Simulation summary

Compound  Symmetry  System  Theory  Remark  Substitution energy [eV]
MgBeSi2As4  #82  tin atom occupying a silicon lattice site (SnSi) (site 2 of 2), 1 of 16 replaced  PET-OMAD-S (machine-learned potential)  -  0.03
stannite Cu2CdSnSe4  #121  silicon atom occupying a selenium lattice site (SiSe), 1 of 16 replaced  r²SCAN+D3(BJ)  -  2.51
RbAgO2  #15  nitrogen atom occupying an oxygen lattice site (NO), 1 of 16 replaced  r²SCAN+D4  doubtful: it includes the strain energy of another functional's geometry  3.63
Sr2TaN3  #15  phosphorus atom occupying a nitrogen lattice site (PN) (site 1 of 4), 1 of 12 replaced  DFT-PBEsol  -  1.41